First-principles data

K3Tl3SnBr8 (R-3m)
functional: r2SCAN+rVV10
electron effective mass: 0.67 electron masses

K3Ce2YSe6 (C2/m)
functional: r2SCAN+rVV10
electron effective mass: 9.80 electron masses